## VLuYAsO₈ (I-4m2)
SevenNet-l3i5 (machine-learned potential) results
elastic tensor component C44: 50.35 GPa
largest normal-mode wavenumber at the simulation cell's Brillouin-zone center: 866.0 1/cm
ΔH_mix relative to Y₂VAsO₈ (I-4m2) and Lu₂VAsO₈ (I-4m2): 8.362 meV/atom
ν_H: 0.325
longitudinal sound speed in the polycrystalline material: 6.061 km/s
polycrystalline transverse sound velocity: 3.088 km/s

## MoNbTa₂C₃ (R3m)
SevenNet-l3i5 (machine-learned potential) results
elastic tensor component C44: 89.41 GPa
ν_H: 0.335
longitudinal sound speed in the polycrystalline material: 5.849 km/s
polycrystalline transverse sound velocity: 2.910 km/s
θ_D^el: 419.9 K

## ScIrSn (F-43m)
DFT-r2SCAN results
elastic tensor component C44: 34.76 GPa
ν_H: 0.358
longitudinal sound speed in the polycrystalline material: 4.414 km/s
polycrystalline transverse sound velocity: 2.075 km/s
θ_D^el: 250.9 K

## Cd₃HgTe₄ (I-42m)
PET-OMAD-S (machine-learned potential) results
elastic tensor component C44: 18.26 GPa
ν_H: 0.359
longitudinal sound speed in the polycrystalline material: 2.991 km/s
polycrystalline transverse sound velocity: 1.401 km/s
θ_D^el: 144.5 K

## BaNaP (P4/nmm)
PET-OMat-S (machine-learned potential) results
elastic tensor component C44: 17.74 GPa
ν_H: 0.252
longitudinal sound speed in the polycrystalline material: 3.949 km/s
polycrystalline transverse sound velocity: 2.273 km/s
θ_D^el: 244.8 K

## KCsO (R3m)
MACE-MPA-0 (machine-learned potential) results
remark: doubtful: it relaxed to a cell whose proportions differ from the given one's by over 8%
elastic tensor component C44: 1.04 GPa
ν_H: 0.312

## CrMn2Si (Fm-3m)
DFT-PBEsol results
elastic tensor component C44: 136.6 GPa
ν_H: 0.309
longitudinal sound speed in the polycrystalline material: 7.822 km/s
polycrystalline transverse sound velocity: 4.111 km/s
θ_D^el: 623.2 K

## Al₂CaB₂O₇ (R32)
PET-MAD-S 1.6 (machine-learned potential) results
elastic tensor component C44: 14.26 GPa
ν_H: 0.352
longitudinal sound speed in the polycrystalline material: 7.899 km/s
polycrystalline transverse sound velocity: 3.779 km/s
θ_D^el: 536.7 K

## NbTiSi₂As₂ (P4mm)
PET-OMat-S (machine-learned potential) results
elastic tensor component C44: 78.55 GPa
ν_H: 0.234
longitudinal sound speed in the polycrystalline material: 6.534 km/s
polycrystalline transverse sound velocity: 3.851 km/s
θ_D^el: 502.3 K

## In₂GaNaI₆ (R-3)
PET-MAD-S 1.6 (machine-learned potential) results
elastic tensor component C44: 3.85 GPa
ν_H: 0.391
longitudinal sound speed in the polycrystalline material: 1.917 km/s
polycrystalline transverse sound velocity: 0.810 km/s
θ_D^el: 80.33 K

## La₂Ge₂S (R-3m)
PET-OMAD-S (machine-learned potential) results
elastic tensor component C44: 41.25 GPa
ν_H: 0.397
longitudinal sound speed in the polycrystalline material: 3.899 km/s
polycrystalline transverse sound velocity: 1.615 km/s
θ_D^el: 188.6 K

## CdZn2STe2 (I-4m2)
MACE-MPA-0 (machine-learned potential) results
elastic tensor component C44: 22.68 GPa
ν_H: 0.328
longitudinal sound speed in the polycrystalline material: 3.639 km/s
polycrystalline transverse sound velocity: 1.840 km/s
θ_D^el: 200.9 K

## MgCd₄S₃Te₂ (R3m)
SevenNet-0+D3(BJ) (machine-learned potential) results
elastic tensor component C44: 8.63 GPa
ν_H: 0.392
longitudinal sound speed in the polycrystalline material: 3.581 km/s
polycrystalline transverse sound velocity: 1.508 km/s
θ_D^el: 167.0 K

## HgMg₄SeTe₄ (I-4)
MACE-MPA-0 (machine-learned potential) results
elastic tensor component C44: 19.06 GPa
ν_H: 0.327
longitudinal sound speed in the polycrystalline material: 3.493 km/s
polycrystalline transverse sound velocity: 1.769 km/s
θ_D^el: 183.4 K

## LaMg2Ag4 (I4/mmm)
PET-OMAD-S (machine-learned potential) results
elastic tensor component C44: 14.49 GPa
ν_H: 0.350
longitudinal sound speed in the polycrystalline material: 3.563 km/s
polycrystalline transverse sound velocity: 1.710 km/s
θ_D^el: 209.7 K

## SrCaPI (R3m)
PET-OMAD-S (machine-learned potential) results
elastic tensor component C44: 17.79 GPa
ν_H: 0.242
longitudinal sound speed in the polycrystalline material: 3.834 km/s
polycrystalline transverse sound velocity: 2.238 km/s
θ_D^el: 235.6 K

## TbSCl (P4/nmm)
SevenNet-0 (machine-learned potential) results
elastic tensor component C44: 26.33 GPa
ν_H: 0.327
longitudinal sound speed in the polycrystalline material: 4.479 km/s
polycrystalline transverse sound velocity: 2.270 km/s
θ_D^el: 274.2 K

## CsRbS (P4/nmm)
SevenNet-0+D3(BJ) (machine-learned potential) results
elastic tensor component C44: 3.75 GPa
ν_H: 0.344
longitudinal sound speed in the polycrystalline material: 2.533 km/s
polycrystalline transverse sound velocity: 1.235 km/s
θ_D^el: 121.8 K

## Li₇O₂I₃ (I4/mmm)
PET-OMat-S (machine-learned potential) results
elastic tensor component C44: 5.24 GPa
ν_H: 0.258
longitudinal sound speed in the polycrystalline material: 3.058 km/s
polycrystalline transverse sound velocity: 1.748 km/s
θ_D^el: 222.9 K

## Bi₂CdK₄ (R-3m)
PET-OMAD-S (machine-learned potential) results
elastic tensor component C44: 3.03 GPa
ν_H: 0.294
longitudinal sound speed in the polycrystalline material: 2.229 km/s
polycrystalline transverse sound velocity: 1.204 km/s
θ_D^el: 112.0 K

## TaAlPb₂O₆ (Fm-3m)
DFT-PBEsol results
elastic tensor component C44: 110.0 GPa
ν_H: 0.279
longitudinal sound speed in the polycrystalline material: 5.669 km/s
polycrystalline transverse sound velocity: 3.140 km/s
θ_D^el: 455.1 K

## Nb5Cu (P4/mmm)
MACE-MPA-0 (machine-learned potential) results
elastic tensor component C44: 27.89 GPa
ν_H: 0.395
longitudinal sound speed in the polycrystalline material: 5.135 km/s
polycrystalline transverse sound velocity: 2.136 km/s
θ_D^el: 278.2 K

## Ag₂Ti₂C (R-3m)
MACE-MPA-0 (machine-learned potential) results
elastic tensor component C44: 37.64 GPa
ν_H: 0.321
longitudinal sound speed in the polycrystalline material: 4.754 km/s
polycrystalline transverse sound velocity: 2.441 km/s
θ_D^el: 329.1 K

## cobalt diantimonide (CoSb₂) (I4/mcm)
MACE-MPA-0 (machine-learned potential) results
elastic tensor component C44: 12.55 GPa
ν_H: 0.390
longitudinal sound speed in the polycrystalline material: 4.118 km/s
polycrystalline transverse sound velocity: 1.747 km/s
θ_D^el: 218.2 K

## BaPdInGa (R3m)
PET-MAD-S 1.6 (machine-learned potential) results
elastic tensor component C44: 21.15 GPa
ν_H: 0.322
longitudinal sound speed in the polycrystalline material: 3.506 km/s
polycrystalline transverse sound velocity: 1.795 km/s
θ_D^el: 199.9 K

## Cs2RbPF6 (Fm-3m)
DFT (LDA) results
elastic tensor component C44: 7.54 GPa
ν_H: 0.370
longitudinal sound speed in the polycrystalline material: 4.079 km/s
polycrystalline transverse sound velocity: 1.853 km/s
θ_D^el: 236.5 K

## Mo₃VZr₂N₆ (P312)
PET-OMat-S (machine-learned potential) results
elastic tensor component C44: 215.6 GPa
ν_H: 0.240
longitudinal sound speed in the polycrystalline material: 8.188 km/s
polycrystalline transverse sound velocity: 4.790 km/s
θ_D^el: 719.6 K

## In2GaAl2Sb5 (R3m)
DFT-PBEsol results
elastic tensor component C44: 22.38 GPa
ν_H: 0.281
empirical Vickers hardness estimate: 3.724 GPa
longitudinal sound speed in the polycrystalline material: 3.974 km/s
polycrystalline transverse sound velocity: 2.193 km/s
θ_D^el: 231.2 K

## Ni₂YGe (P6₃/mmc)
SevenNet-0 (machine-learned potential) results
elastic tensor component C44: 42.38 GPa
ν_H: 0.305
longitudinal sound speed in the polycrystalline material: 4.436 km/s
polycrystalline transverse sound velocity: 2.348 km/s
θ_D^el: 308.7 K

## NiPd₂V (P4/mmm)
SevenNet-l3i5 (machine-learned potential) results
elastic tensor component C44: 66.64 GPa
ν_H: 0.378
longitudinal sound speed in the polycrystalline material: 5.059 km/s
polycrystalline transverse sound velocity: 2.239 km/s
θ_D^el: 311.2 K

## CuMoCo (P4/nmm)
PET-OMat-S (machine-learned potential) results
elastic tensor component C44: 52.75 GPa
ν_H: 0.409

## LiNa₂Sb (F-43m)
optB88-vdW results
elastic tensor component C44: 20.35 GPa
ν_H: 0.278
longitudinal sound speed in the polycrystalline material: 3.739 km/s
polycrystalline transverse sound velocity: 2.074 km/s
θ_D^el: 241.8 K